Calculated properties

According to r²SCAN, LaY in R3m (-0.5% biaxial strain in the (0001) plane) has a DOS within ~0.2 eV of E_F of 1.434 states/eV per atom, a strain energy per atom of 0.458 meV per atom and an average in-plane stress (tensile positive) of -0.391 GPa.
At the rSCAN level, ZnZrH₆ in R3̄m, rhombohedral (remark: doubtful) shows a DOS within ~0.2 eV of E_F of 0.032 states/eV per atom.
At the r2SCAN+rVV10 level, TiNbTe4 in P-6m2 (at 4 GPa) shows a DOS within ~0.2 eV of E_F of 0.646 states/eV per atom.
At the r²SCAN level, NiAgIn₄ in I422, tetragonal (+1% biaxial strain in the (001) plane) shows a DOS within ~0.2 eV of E_F of 0.444 states/eV per atom, a strain energy per atom of 1.826 meV per atom and an average in-plane stress (tensile positive) of 1.389 GPa.
According to GGA-PBEsol, rock salt titanium(IV) carbide (at 7.5 GPa) has a DOS within ~0.2 eV of E_F of 0.147 states/eV per atom, a direction-averaged Drude plasma frequency of 3.604 eV and a ⟨ρλ⟩ (orientational average) of 23.78 10⁻¹⁶ Ω m².
According to rev-vdW-DF2, CuSnO₂ in P4mm, tetragonal (remark: doubtful) has a DOS within ~0.2 eV of E_F of 0.409 states/eV per atom and a Fermi velocity averaged over the Fermi surface of 3.448 10⁵ m/s.
At the PBE+SOC level, TaMo in Cmmm, orthorhombic shows a DOS within ~0.2 eV of E_F of 0.716 states/eV per atom and a Fermi velocity averaged over the Fermi surface of 6.450 10⁵ m/s.
According to AM05, Zr3Ag3Au2 in Pmm2 has a DOS within ~0.2 eV of E_F of 0.596 states/eV per atom.
According to GGA-PBE, LaZn₅ in P6/mmm, hexagonal has a DOS within ~0.2 eV of E_F of 0.379 states/eV per atom.
According to LAK, GeSi3C3Sn in Cm (+1% biaxial strain in the (100) plane, other dimensions held) has a DOS within ~0.2 eV of E_F of 0.039 states/eV per atom.
According to revPBE, MgCuO₂ in P6̄m2, hexagonal has a DOS within ~0.2 eV of E_F of 0.442 states/eV per atom and a Fermi velocity averaged over the Fermi surface of 2.952 10⁵ m/s.
According to r²SCAN, ordered Hg₀.₅Zn₀.₅Se in R3̄m, rhombohedral has a DOS within ~0.2 eV of E_F of 0.341 states/eV per atom.
At the LDA level, Ga₄C in Pm3̄m, cubic shows a DOS within ~0.2 eV of E_F of 0.429 states/eV per atom and a ΔE relative to P4̄3m of 166.4 meV per atom.
According to revPBE, a two-dimensional crystal of WTiSe₃Te has a DOS within ~0.2 eV of E_F of 0.544 states/eV per atom.
At the PBE+D3(BJ) level, AuZn₂Sn₂ in Ccc2, orthorhombic (+0.75% uniaxial strain along [010]) shows a DOS within ~0.2 eV of E_F of 0.389 states/eV per atom.
At the GGA-PBEsol level, Ti₂PtAl₅ in P2, monoclinic (on the lattice of Ti2NiAl5) shows a DOS within ~0.2 eV of E_F of 0.561 states/eV per atom.